| formula | symmetry | functional | remark | alloy formation enthalpy from the P21/m parent compounds BiSb3S6 and BiSb3Te6 [meV per atom] |
|---|---|---|---|---|
| ordered BiSb3Te4.5S1.5 | #6 | MS0 | doubtful: it includes the strain energy of another functional's geometry | 12.98 |